## β-TiCu4, (001) slab, 6.4-Å-thick slab
HSE06 hybrid DFT results
work function: 4.66 eV

## HfRhNiZn [I-4m2, No. 119], (100) slab, 6.0-Å-thick slab
r2SCAN meta-GGA results
work function: 4.17 eV